[PET-OMAD-S (machine-learned potential)] tetragonal Al3PAs2 (I-4m2): ΔEf = -0.47 eV per atom
[PBEsol] In2GeSiO7 (Cm): ΔEf = -2.03 eV per atom
[PBE] tetragonal BiVO4 (P4/nbm) (remark: doubtful: it includes the strain energy of another functional's geometry): ΔEf = -1.86 eV per atom
[PBEsol] ZrTiSi2 (P21/m): ΔEf = -0.90 eV per atom
[PBEsol] monoclinic Tl2Ti2AsPSe10 (Cm) (remark: doubtful: it includes the strain energy of another functional's geometry): ΔEf = -0.47 eV per atom
[MACE-MPA-0 (machine-learned potential)] ZnCdGa4O8 (F-43m): ΔEf = -1.85 eV per atom
[MACE-MPA-0 (machine-learned potential)] trigonal Sn3CSi12 (P3m1): ΔEf = 0.17 eV per atom
[PET-MAD-S 1.6 (machine-learned potential)] monoclinic Ca12N4AsP3 (Pm): ΔEf = -1.26 eV per atom
[PBE] orthorhombic-I ZrO2 (remark: doubtful: it includes the strain energy of another functional's geometry): ΔEf = -3.42 eV per atom; vs measured: ZrO2 (baddeleyite, P21/c): formation enthalpy = -258.2 kcal/mol
[r²SCAN] LaY2AlO6 (Cmc21): ΔEf = -3.76 eV per atom
[SevenNet-l3i5 (machine-learned potential)] LiTaO3 (R-3c): ΔEf = -2.70 eV per atom; vs measured: LiTaO3 (hexagonal, R3c): formation enthalpy = -1419.2 kJ/mol, or -2.9418 eV/atom (298 K)
[AM05] ε-TaN (P-62m) (remark: doubtful: it includes the strain energy of another functional's geometry): ΔEf = -1.46 eV per atom; vs measured: TaN (phase not stated): formation enthalpy = -58.2 kcal/mol (298 K)
[MACE-MPA-0 (machine-learned potential)] tetragonal NaNbO3 (P4/mbm): ΔEf = -2.57 eV per atom; vs measured: NaNbO3 (rhombic, Pbcm): formation enthalpy = -1325 kJ/mol, or -2.747 eV/atom (298 K)
[vdW-DF2] cubic ordered AgI0.75Br0.25 (Pm-3m): ΔEf = -0.57 eV per atom
[PET-OMat-S (machine-learned potential)] tetragonal Hf2RuNi (P4/mmm): ΔEf = -0.58 eV per atom
[r²SCAN] monoclinic PbSbS2Br (C2/m): ΔEf = -0.63 eV per atom